First-principles data

Pr₂Co₂I (praseodymium cobalt iodide) [P6₃/mmc, no. 194]
functional: r²SCAN
remark: 4f moments left out; the magnetic order is undecided
magnetic moment: 0.52 μ_B/atom

intermetallic Mg₁₇AgAl₁₁ [Cm, no. 8]
functional: r²SCAN
magnetic moment: 0.00 μ_B/atom

intermetallic SrPd₃Cu₂ [P6/mmm, no. 191]
functional: r2SCAN+rVV10
magnetic moment: 0.00 μ_B/atom

CdHg₄SSe₄ [I-4m2, no. 119]
functional: r2SCAN+rVV10
magnetic moment: 0.00 μ_B/atom